Calculated properties

Task: estimate the HSE06 hybrid DFT result for Ag2Al (space group Pmmn) (-1% biaxial strain in the (001) plane).
Answer: density of states within about 0.2 eV of the Fermi energy 0.287 states/eV per atom